Simulation summary

compound; space group; system; theory; remark; energy of formation [eV per atom]
BeZn3S3Se; R3m; -; PBE+D3(BJ); doubtful: it includes the strain energy of another functional's geometry; -0.82
TaWS3Se; C2/m; isolated sheet, 1-layer; rev-vdW-DF2; doubtful: it includes the strain energy of another functional's geometry; -0.93
ordered Na0.5Li0.5Si2N3; Cm; -; PBE; -; -1.08
CuAg3In3Sn; Pmm2; -; PBE; -; 0.02